| crystal | symmetry | functional | average volume per atom [Å³ per atom] |
|---|---|---|---|
| Lu$_3$NbO$_7$ | Pnma | HSEsol | 12.4 |